Computed values

When CrMn₂Tl₃S₆ [#12] is calculated with r²SCAN, the occupied Cr 3d band center relative to the Fermi level is -2.59 eV, the S 3p orbital occupancy per atom is 4.7 and the occupied S 3p band center relative to the Fermi level is -3.28 eV.
When AlTa₂Hf₂C₃ [#194] is calculated with r²SCAN, the occupied C 2p band center relative to the Fermi level is -3.87 eV.